Simulation summary

Calculations on the etch step (*NH)Si(CH3)3 + H2O(g) → *NH2 + Si(CH3)3(OH)(g) (H2O breaking the last Si-N back bond) on low-cristobalite SiO2(101) carrying 4.9 single silanol (≡Si–OH) sites per nm² (A_cell = 1.63 nm²) with transition-state theory on HSE06-D3(BJ)//r²SCAN+rVV10 with a CCSD(T) cluster correction (remark: r2SCAN+rVV10 missed its lab check on barriers; a lower path may exist) yield a log10 of the forward rate per vacant site (s⁻¹) from the gas at a reactant partial pressure of 1 Torr and 25 °C of -11.4, a log10 of the forward rate per vacant site (s⁻¹) from the gas at a reactant partial pressure of 1 Torr and 250 °C of -6.2, a log10 of the forward rate per vacant site (s⁻¹) from the gas at a reactant partial pressure of 1 Torr and 600 °C of -3.4, a log10(k/s⁻¹) for barrier crossing from the adsorbed state at 25 °C of -10.8, a log10(k/s⁻¹) for barrier crossing from the adsorbed state at 250 °C of -1.4 and a log10(k/s⁻¹) for barrier crossing from the adsorbed state at 600 °C of 3.5.
With transition-state theory on RPBE//r²SCAN+rVV10, we obtain for the etch step (*Ge)(*GeH)2Ge• + C2F6(g) → (*Ge)(*GeH)2GeF + CF3(CF2)(g) (the dangling bond taking F from C2F6) on Ge(110), with one H on each top Ge atom (1.36 nm² cell) (remark: r2SCAN+rVV10 missed its lab check on barriers; semilocal DFT tends to lower or remove radicals' barriers) a log10 of the forward rate per vacant site (s⁻¹) from the gas at a reactant partial pressure of 1 Torr and 25 °C of -19.8, a log10 of the forward rate per vacant site (s⁻¹) from the gas at a reactant partial pressure of 1 Torr and 250 °C of -10.3 and a log10 of the forward rate per vacant site (s⁻¹) from the gas at a reactant partial pressure of 1 Torr and 600 °C of -5.0.
With transition-state theory on r²SCAN+rVV10, we obtain for the reaction Ga-N-H* + AlMe3 → Ga-N-AlMe2* + CH4 (next cycle's ligand exchange; following N-H* + GaMe3 → N-GaMe2* + CH4 and then N-GaMe2* + NH3 → N-GaMe(NH2)* + CH4 and then N-GaMe(NH2)* + NH3 → N-Ga(NH2)2* + CH4; the grafted Ga is bonded to one N and one NH2 of the surface) on β-Si3N4(0001) slab with 6.0 NH2 and 6.0 NH surface sites per nm² (A_cell = 1.50 nm²) (remark: this method missed its lab check on barriers) a log10 of the gas-surface reaction rate per available site (s⁻¹) at a reactant partial pressure of 1 Torr and 400 °C of 3.0, a log10(k/s⁻¹) from the adsorbed state at 100 °C of -5.0, a log10(k/s⁻¹) from the adsorbed state at 200 °C of -1.0, a log10(k/s⁻¹) from the adsorbed state at 300 °C of 1.6 and a log10(k/s⁻¹) from the adsorbed state at 400 °C of 3.4.
Calculations on the etch step (*Si)(*SiH)2Si• + CHF3(g) → (*Si)(*SiH)2SiF + CHF2(g) (the dangling bond taking F from CHF3) on H-terminated Si(110) (one H per surface Si atom) (A_cell = 1.25 nm²) with transition-state theory on rev-vdW-DF2//r²SCAN+rVV10 (remark: r2SCAN+rVV10 missed its lab check on barriers; semilocal DFT tends to lower or remove radicals' barriers) yield a log10 of the forward rate per vacant site (s⁻¹) from the gas at a reactant partial pressure of 1 Torr and 25 °C of -10.4, a log10 of the forward rate per vacant site (s⁻¹) from the gas at a reactant partial pressure of 1 Torr and 250 °C of -4.6, a log10 of the forward rate per vacant site (s⁻¹) from the gas at a reactant partial pressure of 1 Torr and 600 °C of -1.2, a log10(k/s⁻¹) for barrier crossing from the adsorbed state at 25 °C of -2.5 and a log10(k/s⁻¹) for barrier crossing from the adsorbed state at 250 °C of 4.2.